Task: estimate the r²SCAN+rVV10 result for the (11-21) surface of LuAl3Te6 (space group P-31c).
Answer: surface formation energy 0.42 J m⁻²

Task: estimate the r²SCAN+D4 result for FrSiON (space group Cmce).
Answer: ρ 5.61 g/cm³ and energy above the lowest-energy combination of other phases 125 meV/atom

Task: estimate the r²SCAN+rVV10 result for CuLi (space group #129).
Answer: ρ 4.34 g/cm³, energy above the lowest-energy combination of other phases 58 meV/atom, cohesive energy of the solid 2.82 eV atom⁻¹ and DOS(EF) 0.35 per eV per atom

Task: estimate the r²SCAN+U result for Co2(TeO3)F2 (space group Pnma).
Answer: enthalpy of formation -1.69 eV atom⁻¹